First-principles data

crystal & space group & case & theory & remark & result \\
\hline
isolated slab of 6 cation layers cleaved from bulk Fm-3m fluorite CeO$_{2}$ parallel to (111) & - & 1×2, bare, 2 Gd for Ce and 1 O vacancy per cell (102 Å²), dopants in the cation layer just beneath the outermost one & r²SCAN+rVV10 & not checked against measurements & mean effective coordination number of Gd 7.4; mean bond length of Gd 2.359 Å; mean Bader charge of Gd 2.13 e; shortest distance from Gd to Gd 3.81 Å; shortest distance from Gd to O vacancy 2.48 Å; mean change in the bond vectors far from the dopants 0.00 Å \\
cubic Y$_{2}$O$_{3}$ & Ia$\bar{3}$ & Ti-for-Y substitution, at the Y site with 6 O neighbors (average distance 2.28 Å), spin moment 1 μB in the +2 charge state and 0 μB in the +1 charge state, with the +1 charge state in a metastable structure & HSE06 hybrid DFT & the host also self-traps holes; such energies were too low in their lab check & vertical photoionization energy (hole release from charge +2) 1.77 eV \\